Calculated properties

When VFePt2 (space group P4/mmm, tetragonal) is calculated with DFT (LDA) (remark: doubtful), the DOS near EF (about ±0.4 eV) is 0.880 states/eV per atom, the spin polarisation in the vicinity of the Fermi level is -60.02 %, the maximum site-projected spin moment is 1.960 Bohr magnetons, the E_MCA (positive: easy axis, negative: easy plane) is 0.163 meV atom⁻¹, the MAE density (easy axis if positive) is 1.999 MJ/m³ and the orbital moment of the most magnetic element is 0.079 Bohr magnetons. When Ba3PtPd8 (space group R-3m, rhombohedral) is calculated with DFT-PBEsol, the E_f is -0.50 eV/atom. We ran DFT-PBEsol on Pb3SnSeSTe2 (space group Cm, monoclinic) (superlattice with 1/1 periodicity) and found that its absorption edge at α = 10 μm⁻¹ is 0.959 eV, its spectral reflectance at 589 nm is 66.12 %, its refractive index at 589 nm is 5.675, its Im(ñ) at 589 nm is 4.739, its refractive index at 193 nm is 1.203 and its Im(ñ) at 193 nm is 1.678. We ran hybrid DFT (HSE06) on Ta3W3Au2 (space group R-3, rhombohedral) (superlattice with 2/2 periodicity) and found that its E_f is 0.17 eV/atom. When TaFe2Ni2Zn (space group P-4m2, tetragonal) (superlattice with 2/2 periodicity) is calculated with DFT-PBEsol, the DOS near EF (about ±0.4 eV) is 0.993 states/eV per atom, the spin polarisation in the vicinity of the Fermi level is -17.60 %, the maximum site-projected spin moment is 1.020 Bohr magnetons, the E_MCA (positive: easy axis, negative: easy plane) is 0.028 meV atom⁻¹, the MAE density (easy axis if positive) is 0.376 MJ/m³ and the orbital moment of the most magnetic element is 0.050 Bohr magnetons. We ran PET-OMAD-S (machine-learned potential) on BaPb2 (space group P-3m1, trigonal) and found that its isotropic shear modulus μ (Hill approximation) is 13.72 GPa, its VRH Young's modulus is 35.62 GPa, its C11 is 53.12 GPa, its C12 is 22.80 GPa, its C13 is 20.46 GPa and its C33 is 36.54 GPa. When fcc cobalt is calculated with PBEsol+SOC, the total magnetic moment per atom is 1.62 Bohr magnetons per atom. Measurements on it find a saturation moment per atom of 1.7 μB (close-packed cubic). When magnesium germanium phosphide (space group R3m, rhombohedral) is calculated with DFT-PBEsol, the calculated E_gap is 0.00 eV. Measurements on MgGeP2 (sphalerite, F-43m) find a band gap of 2.0 eV. When Y10CP (space group R-3m, rhombohedral) (superlattice with 1/1 periodicity) is calculated with DFT (r2SCAN), the V/N is 29.8 Å³/atom. We ran MGGAC on InGaAl2N3P (space group R3m, rhombohedral) (superlattice with 1/1 periodicity) and found that its DOS near EF (about ±0.4 eV) is 0.102 states/eV per atom. We ran MS2 on HfTiGe2O8 (space group I-4) (1 + 1 superlattice) (remark: doubtful) and found that its conduction-band effective mass is 6.96 mₑ. We ran DFT (r2SCAN) on LiCoIrSi (space group F-43m, cubic) (superlattice with 1/1 periodicity) and found that its E_f is -0.54 eV/atom. When AgGa3AsPSe2 (space group Pm) (2 + 2 superlattice) is calculated with PET-MAD-S 1.6 (machine-learned potential), the E_f is -0.49 eV/atom. We ran SevenNet-l3i5 (machine-learned potential) on CaPbCu4O6 (space group P2_1/m, monoclinic) (superlattice with 2/2 periodicity) and found that its E_f is -1.02 eV/atom. We ran DFT (LDA) on ScInTe2 (space group P-3m1, trigonal) (superlattice with 1/1 periodicity) and found that its DOS near EF (about ±0.4 eV) is 0.184 states/eV per atom. We ran DFT-PBEsol on Mo2RhCo (space group Pmmn) and found that its spectral reflectance at 589 nm is 64.71 %, its refractive index at 589 nm is 4.664, its Im(ñ) at 589 nm is 4.559, its refractive index at 193 nm is 1.000 and its Im(ñ) at 193 nm is 2.798. We ran PET-OMAD-S+D3(BJ) (machine-learned potential) on SrCaMo2O8 (space group P-1, triclinic) (superlattice with 2/2 periodicity) and found that its bulk modulus K is 80 GPa. We ran revTPSS on TaNbZn4Tl2 (space group P4/mmm, tetragonal) (superlattice with 1/1 periodicity) and found that its refractive index at 193 nm is 0.965 and its Im(ñ) at 193 nm is 3.113. When Sr2Rh (space group Fm-3m, cubic) is calculated with DFT-PBEsol, the V/N is 31.4 Å³/atom. We ran LAK on Hf2Al3 (space group Fdd2) (remark: doubtful: it includes the strain energy of another functional's geometry) and found that its E_f is -0.48 eV/atom. When ScGaGeTe (space group P2/m) (1 + 1 superlattice) is calculated with DFT-PBEsol, the V/N is 22.6 Å³/atom. We ran DFT (r2SCAN) on antifluorite dimagnesium carbide and found that its optical transition energy (median) is 4.864 eV. We ran rMS-RPBEl on V2CoIrNi2Si6 (space group Pc, monoclinic) (superlattice with 2/2 periodicity) (remark: doubtful: it includes the strain energy of another functional's geometry) and found that its E_f is -0.41 eV/atom. We ran DFT-PBEsol on FeCo2Ir2ZnGa2 (space group P4/mmm) (2 + 2 superlattice) and found that its isotropic aggregate VP is 5.311 km/s, its aggregate shear-wave velocity VS is 2.800 km/s and its elastic Debye temperature θD is 402.9 K.